Calculated properties

At the MACE-MPA-0 (machine-learned potential) level, CdHgZn6Te3Se5 (space group Cm) shows a compression modulus of 46 GPa.

At the DFT (r2SCAN) level, the (11-20) facet of rhombohedral LaIrAs2 (space group R-3m, no. 166) (10.2-Å-thick slab) shows a specific surface energy of 1.2 J m⁻².

According to DFT (r2SCAN), the (11-20) surface of Cd2In2O5 (space group R3m) (3.5 Å film) has an electron affinity of 4.7 eV.

At the DFT (LDA) level, the (1 0 0) facet of tetragonal Pb4SnTe5 (space group I4/mmm, no. 139) (6.8-Å-thick slab) (remark: doubtful: it includes the strain energy of another functional's geometry) shows a specific surface energy of 0.6 J m⁻².

At the DFT-PBEsol level, a neutral C_i center in triclinic Zr3Ta4C7 (space group P1, no. 1) (42-atom host supercell, chemical potentials taken from the elemental phases) shows an energy of formation of 3.7 eV.

According to DFT-PBEsol, orthorhombic Pd4Ge (space group Cmmm, no. 65) (remark: without LO-TO splitting) has a highest optical phonon frequency at Γ of 249 cm⁻¹.

At the WC level, orthorhombic W3SiO8 (space group C222, no. 21) shows a DOS within ~0.4 eV of EF of 0.309 states/eV per atom.

According to r2SCAN+rVV10, the (1 1 0) facet of tetragonal CrCu8 (space group I4/mmm, no. 139) (10.8-Å-thick slab) has a DOS within ~0.2 eV of EF of 0.353 states/eV per atom and a spin polarization ratio near the Fermi energy of -3.33 %.

According to optPBE-vdW, the (1 0 0) facet of tetragonal ZrPt2Si2 (space group P4/nmm, no. 129) (7.8-Å-thick slab) has a DOS within ~0.2 eV of EF of 0.475 states/eV per atom.

According to r2SCAN+SOC, the (0 1 0) facet of orthorhombic Ag3SF2 (space group Immm, no. 71) (4.9-Å-thick slab) has a DOS within ~0.2 eV of EF of 0.246 states/eV per atom.

At the MACE-MPA-0 (machine-learned potential) level, the (10-10) surface of Cr2Al (space group P-3m1) (3.5 Å film) shows a specific surface energy of 2.7 J m⁻².

According to r2SCAN+rVV10, a neutral V_I center in a sheet of CoTeI (36-atom host supercell, chemical potentials taken from the elemental phases) (remark: doubtful: it includes the strain energy of another functional's geometry) has an energy of formation of 2.0 eV.